First-principles data

Task: estimate the r²SCAN + T-matrix and Boltzmann transport result for arsenic replacing aluminum (AsAl) in 2H-aluminium nitride (neutral point defects, number density 1·10²⁰ cm⁻³) (remark: this method missed its lab check).
Answer: mode-averaged phonon-defect scattering rate at ν = 2 THz 3.4 ns⁻¹, mode-averaged phonon-defect scattering rate at ν = 3 THz 90 ns⁻¹, mode-averaged phonon-defect scattering rate at ν = 4 THz 290 ns⁻¹, mode-averaged phonon-defect scattering rate at ν = 6 THz 120 ns⁻¹, mode-averaged phonon-defect scattering rate at ν = 8 THz 110 ns⁻¹ and mode-averaged phonon-defect scattering rate at ν = 12 THz 120 ns⁻¹

Task: estimate the r²SCAN + T-matrix and Boltzmann transport result for beryllium replacing hafnium (BeHf) in monoclinic hafnium(IV) oxide (space group P21/c) (charge state -2, off-site Be (interstitial–vacancy-like), free-carrier scattering neglected, defect concentration 1×10²⁰ cm⁻³) (remark: this method missed its lab check on dopants that give free carriers; the defect's scattering is probably a little low; the host's anharmonic force constants fit less well than usual).
Answer: mode-averaged phonon-defect scattering rate at ν = 1.5 THz 12 ns⁻¹, mode-averaged phonon-defect scattering rate at ν = 2 THz 39 ns⁻¹, mode-averaged phonon-defect scattering rate at ν = 3 THz 74 ns⁻¹, mode-averaged phonon-defect scattering rate at ν = 4 THz 83 ns⁻¹, mode-averaged phonon-defect scattering rate at ν = 6 THz 99 ns⁻¹ and mode-averaged phonon-defect scattering rate at ν = 8 THz 93 ns⁻¹

Q: What does PBEsol (partly with r²SCAN force constants) + T-matrix and Boltzmann transport give for gold replacing silicon (AuSi) in 3C-carborundum (space group F-43m) (charge q = 0, 2S = 3, n_def = 1×10²⁰ cm⁻³) (remark: the same calculation in r2SCAN missed its lab check; leaves out scattering by the defect's spin or reorientation; from a small supercell, whose images affect the defect strongly)?
A: The mode-averaged phonon-defect scattering rate at ν = 2 THz is 11 ns⁻¹, the mode-averaged phonon-defect scattering rate at ν = 3 THz is 1100 ns⁻¹, the mode-averaged phonon-defect scattering rate at ν = 4 THz is 68 ns⁻¹, the mode-averaged phonon-defect scattering rate at ν = 6 THz is 39 ns⁻¹, the mode-averaged phonon-defect scattering rate at ν = 8 THz is 80 ns⁻¹ and the mode-averaged phonon-defect scattering rate at ν = 12 THz is 110 ns⁻¹.

Task: estimate the HSE06 (partly with r²SCAN force constants) + T-matrix and Boltzmann transport result for W on B's site in BN (space group F-43m) (neutral, 1 unpaired electron, 1e20 defects/cm³) (remark: the same calculation in r2SCAN missed its lab check; leaves out scattering by the defect's spin or reorientation; from a small supercell, whose images affect the defect strongly; the force constants are rough).
Answer: mode-averaged phonon-defect scattering rate at ν = 3 THz 74 ns⁻¹, mode-averaged phonon-defect scattering rate at ν = 4 THz 280 ns⁻¹, mode-averaged phonon-defect scattering rate at ν = 6 THz 33 ns⁻¹, mode-averaged phonon-defect scattering rate at ν = 8 THz 42 ns⁻¹, mode-averaged phonon-defect scattering rate at ν = 12 THz 110 ns⁻¹ and mode-averaged phonon-defect scattering rate at ν = 16 THz 140 ns⁻¹